Simulation summary

aminated (001) surface of monoclinic HfO₂ with 3.8 bridging NH₂ and 3.8 bridging OH groups per nm², surface Hf atom (bonded to 5 O and N, and to F of the adsorbate; 1.3 Å below the adsorbate-free surface's top heavy atom) beside reacted F2 (split into F (on N) and F (on Hf)), θ = 0.95 nm⁻² / HSE06 ΔSCF on r2SCAN+rVV10 geometries (remark: its lab check passed, but had no case like this; the surface is metastable, as it has a lower form; other products may be lower; less sure for a transition metal in a compound) / core-level Hf 4f7/2 binding-energy shift (relative to the substrate's own line): 0.10 eV